PtPd [I41/amd] by HSE06 (remark: doubtful: it includes the strain energy of another functional's geometry) => E − E(CuPt-type) 24.07 meV per atom